In7As3Sb4 (R3m, No. 160) by MGGAC (remark: doubtful: the gap is so narrow that the bands may be inverted) -> electron effective mass 0.05 m_e
SrB2SiS6 (P1) by DFT (r2SCAN) (remark: doubtful) -> electron effective mass 0.50 m_e
CsYSe2 (P-3m1, No. 164) by DFT (r2SCAN) -> electron effective mass 0.51 m_e
Ge3Se2Te (P21/m, No. 11) by BEEF-vdW (remark: doubtful) -> electron effective mass 0.24 m_e
KRbGa2Te4 (I422, No. 97) by DFT-PBEsol -> electron effective mass 0.27 m_e
Ca2HgI4 (R-3m, No. 166) by DFT (LDA) -> electron effective mass 0.70 m_e
SrAcInO4 (I4mm, No. 107) by r²SCAN+D4 -> electron effective mass 0.33 m_e
BaY2O4 (Fd-3m, No. 227) by hybrid DFT (HSE06) -> electron effective mass 0.46 m_e
Ba2SnS4 (Ama2, No. 40) by DFT-PBEsol -> electron effective mass 0.47 m_e
Be2CuAlTe4 (I-42m) by DFT-PBEsol -> electron effective mass 0.38 m_e
SrPtO3 (Cmcm, No. 63) by DFT (r2SCAN) -> electron effective mass 1.31 m_e
Li2GaBO4 (I-4, No. 82) by DFT-PBEsol -> electron effective mass 0.54 m_e
MgHfSiO5 (C2/c, No. 15) by DFT-PBEsol -> electron effective mass 0.47 m_e
Mg2PbHg3Se3Te3 (Cm, No. 8) by HISS -> electron effective mass 0.12 m_e
SnPb2O6 (C2/m, No. 12) by DFT (r2SCAN) -> electron effective mass 0.20 m_e
Cd3MgSeTe3 (Pmm2, No. 25) by OFR2 -> electron effective mass 0.11 m_e
CaCdOTe (P63mc, No. 186) by DFT (r2SCAN) -> electron effective mass 0.23 m_e
GaAlB2As4 (Amm2) by DFT (LDA) (remark: doubtful) -> electron effective mass 0.49 m_e
In3P2As (Imm2, No. 44) by DFT (r2SCAN) -> electron effective mass 0.05 m_e
CuSc3P2Te2 (P-4m2) by DFT (r2SCAN) (remark: doubtful) -> electron effective mass 1.75 m_e
CrTiSi3C5 (P3m1, No. 156) by DFT (r2SCAN) -> electron effective mass 0.66 m_e
In2SSe2 (Cm, No. 8) by DFT (r2SCAN) -> electron effective mass 0.16 m_e
BaCa2PSb (P4mm, No. 99) by DFT (r2SCAN) -> electron effective mass 0.50 m_e
NaNbTe2 (P-6m2, No. 187) by DFT (LDA) -> electron effective mass 0.48 m_e